First-principles data

At the PBEsol level, Si: silicon with 3 P added and 4 Si removed, in charge state +1, structure f8c87c shows a relative energy (starting structure = 0) of -1.75 eV.